DFT results

Calculations on tetragonal-phase MoSi2(110) / TiN(111) (Ti-terminated) coincidence interface containing interstitial B (one solute atom per 0.71 nm², matched at 4:9 surface cells, rotated by 0.1°, TiN strained by 0.9% and 0.6%) with r²SCAN (remark: not checked against measurements; an idealized interface, with no sites tried inside the TiN) yield an energy of the solute at its most stable segregation site minus that at an interstitial site in bulk MoSi2 of -1.91 eV.

With RPBE, we obtain for interstitially dissolved H at the (112)[1-10] symmetric tilt boundary in C11b MoSi2 (one solute atom per 0.82 nm²) (remark: not checked against measurements) an energy of the solute at its most stable segregation site minus that at an interstitial site in bulk MoSi2 of -0.90 eV.